Calculated properties

ordered Sn0.25Si0.625Ge0.125 [Pm]
functional: DFT (r2SCAN)
highest zone-centre vibration of the computed cell: 473.3 cm⁻¹
energy of mixing from SnGe3 and SnSi3 in the Pmn21 structure: 5.067 meV/atom

L12 TaRh3, +6.75% shear strain between [110] and [001]
functional: DFT (r2SCAN)
lowest optical phonon at the zone centre (negative if imaginary): 95.18 cm⁻¹

CrAlS3 [Cmc2_1]
functional: r2SCAN+rVV10
mean electron effective mass: 1.01 electron masses

SnNb2GaSb2 [P-4m2]
functional: DFT (r2SCAN)
density of states within about 0.2 eV of the Fermi level: 0.370 states/eV per atom